Simulation summary

crystal, symmetry, system, experimental value, theory, static refractive index in the independent-particle approximation, Δn(ω→0) in the IPA
F15Hg8O4Sb3, P-1, "gap: G0W0, wavelength: 589, thickness: 500", -, "r2SCAN with independent particles and G0W0's gap, at long wavelengths", 1.81, 0.236
magnesium chloride (MgCl2), P-31m, "gap: HSE06, wavelength: 589, thickness: 500", "MgCl2 (hexagonal): refractive index 1.59 (at 589 nm, lower of two listed values)", "r2SCAN with independent particles and HSE06's gap, at long wavelengths", 1.74, 0.007
baddeleyite titanium dioxide, -, "gap: G0W0, wavelength: 315, thickness: 500", "TiO2 (phase not stated): refractive index 2.58; TiO2 (rutile, P42/mnm): size of the birefringence 0.2869 (at 589 nm, 298 K)", "r2SCAN with independent particles and G0W0's gap, at long wavelengths", 2.47, 0.120
RhVO4, I41md, "gap: own, wavelength: 589, thickness: 500", -, "r2SCAN with independent particles and r2SCAN's gap, at long wavelengths", 4.08, 0.299
MoSi2-type Al2Os, -, "gap: HSE06, wavelength: 589, thickness: 500", -, "r2SCAN with independent particles and HSE06's gap, at long wavelengths", 3.70, 0.129
NaNbTe2, R3m, "gap: HSE06, wavelength: 1064, thickness: 500", -, "r2SCAN+rVV10 with independent particles and HSE06's gap, at long wavelengths", 3.65, 0.847
Sn3SeS2, P21/c, "gap: HSE06, wavelength: 1550, thickness: 500", -, "r2SCAN with independent particles and HSE06's gap, at long wavelengths", 3.41, 0.129
CsFHgTe, Cmc21, "gap: own, wavelength: 589, thickness: 500", -, "r2SCAN with independent particles and r2SCAN+rVV10's gap, at long wavelengths", 2.57, 0.877
cadmium cyanamide (CdCN2), R-3m, "gap: HSE06, wavelength: 589, thickness: 500", -, "r2SCAN with independent particles and HSE06's gap, at long wavelengths", 2.02, 0.668
GeHfSb2Te6, Cm, "gap: G0W0, wavelength: 1064, thickness: 500", -, "r2SCAN+rVV10 with independent particles and G0W0's gap, at long wavelengths", 4.03, 0.416
F5InSn2, P-1, "gap: G0W0, wavelength: 589, thickness: 500", -, "r2SCAN with independent particles and G0W0's gap, at long wavelengths", 1.77, 0.084
double perovskite Ba2MoO6Zn, -, "gap: HSE06, wavelength: 589, thickness: 500", -, "r2SCAN with independent particles and HSE06's gap, at long wavelengths", 2.25, 0.000
thoreaulite (O6SnTa2), -, "gap: G0W0, wavelength: 589, thickness: 500", "refractive index 2.499 (at 589 nm, greatest principal value)", "r2SCAN+rVV10 with independent particles and G0W0's gap, at long wavelengths", 2.24, 0.135
ClI2K, P2/m, "gap: HSE06, wavelength: 589, thickness: 500", -, "r2SCAN+rVV10 with independent particles and HSE06's gap, at long wavelengths", 2.09, 1.101
MgCdO2, Fd-3m, "gap: HSE06, wavelength: 589, thickness: 500", -, "r2SCAN with independent particles and HSE06's gap, at long wavelengths", 1.98, 0.000
Ge23Si4, Fd-3m, "gap: HSE06, wavelength: 589, thickness: 500", -, "r2SCAN+rVV10 with independent particles and HSE06's gap, at long wavelengths", 3.75, 0.000
Ba3LuO9Sb2, Immm, "gap: G0W0, wavelength: 285, thickness: 500", -, "r2SCAN with independent particles and G0W0's gap, at long wavelengths", 2.05, 0.015
lithium tetrachloroaluminate (LiAlCl4), I-4, "gap: HSE06, wavelength: 589, thickness: 500", -, "r2SCAN+rVV10 with independent particles and HSE06's gap, at long wavelengths", 1.62, 0.001
H2K2Pd, Fdd2, "gap: HSE06, wavelength: 589, thickness: 500", -, "r2SCAN with independent particles and HSE06's gap, at long wavelengths", 2.00, 0.303
behoite (beryllium hydroxide), -, "gap: G0W0, wavelength: 157, thickness: 500", "refractive index 1.544 (behoite (β), mean or single listed index)", "r2SCAN+rVV10 with independent particles and G0W0's gap, at long wavelengths", 1.48, 0.011
S5SeSn2Zr, P3m1, "gap: HSE06, wavelength: 589, thickness: 500", -, "r2SCAN+rVV10 with independent particles and HSE06's gap, at long wavelengths", 2.83, 0.273
BaCu2S2, I4/mmm, "gap: HSE06, wavelength: 589, thickness: 500", -, "r2SCAN with independent particles and HSE06's gap, at long wavelengths", 2.75, 0.024
NbO6SbTi, C2, "gap: G0W0, wavelength: 589, thickness: 500", -, "r2SCAN with independent particles and G0W0's gap, at long wavelengths", 2.30, 0.078
SbTe3Tl3, P1, "gap: HSE06, wavelength: 589, thickness: 500", -, "r2SCAN+rVV10 with independent particles and HSE06's gap, at long wavelengths", 4.26, 0.708